Simulation summary

formula & symmetry & method & remark & E$_{mix}$ (ref. Ba$_{2}$SnTe$_{3}$ and Sr$_{2}$SnTe$_{3}$, both C2/c) [meV atom⁻¹] \\
\hline
Ba$_{3}$SrSn$_{2}$Te$_{6}$ & #1 & Hartree-Fock & doubtful: it includes the strain energy of another functional's geometry & -15.99 \\